First-principles data

| crystal | system | theory | calculated E_gap [eV] |
|---|---|---|---|
| Sc2Bi2SeTe5 | 2D sheet | optB86b-vdW | 1.0 |